r2SCAN-L run on TaWMo6 (P4/mmm), neutral Ta on the Mo site (Ta_Mo) (site 3 of 3), 32-atom cell, from the pure elements (remark: doubtful: it includes the strain energy of another functional's geometry) finished: formation energy = -0.17 eV
PET-OMat-S (machine-learned potential) run on Ti2Ni9Sb (P4/mmm), neutral Ni vacancy defect (Vac_Ni) (site 2 of 4), 48-atom cell, from the pure elements finished: formation energy = 2.01 eV
DFT-r2SCAN run on Zr2RuPt3Si4 (P-4m2), neutral Pt vacancy defect (Vac_Pt) (5-fold site), 30-atom cell, from the pure elements finished: formation energy = 3.37 eV
LAK run on MgPd2Ga (P4/mmm), neutral interstitial H atom (H_i), 32-atom cell, from the pure elements (remark: doubtful: it includes the strain energy of another functional's geometry) finished: formation energy = 0.93 eV
r2SCAN+SOC run on ordered Ba0.8Sr0.2Te (R-3m), neutral Sr on the Ba site (Sr_Ba) (site 2 of 2), 30-atom cell, from the pure elements (remark: doubtful: it includes the strain energy of another functional's geometry) finished: formation energy = 0.23 eV
rVV10 run on Mg3Sn2ZnO6 (Pm), neutral Sn vacancy (site 1 of 2), 24-atom cell, from the pure elements finished: formation energy = 2.03 eV
DFT-r2SCAN run on ordered In0.25Ga0.75P0.75As0.25 (Amm2), neutral P on the In site (P_In), 32-atom cell, from the pure elements finished: formation energy = 2.68 eV
DFT-PBEsol run on Pt12Pd3Ga (P4/mmm), neutral Pt vacancy defect (Vac_Pt) (site 3 of 5), 32-atom cell, from the pure elements finished: formation energy = 1.40 eV